Zn at the Σ19 (331)[1-10] symmetric tilt grain boundary in fcc Cu, substituting for Cu 0.9 Å from the boundary plane, one solute atom per 1.11 nm² by r2SCAN (remark: this method missed its lab check) -> E_seg vs. substitutional solute in bulk Cu (E_seg < 0: segregation favored) -0.05 eV